First-principles data

SevenNet-l3i5 (machine-learned potential) predicts that CsKUBr6 (F-43m) (+1% biaxial strain in the (111) plane) has a volume of 40.8 Å³/atom.
LAK predicts that Hf7Si (hafnium silicide) (I4/mmm) has a volume of 21.8 Å³/atom.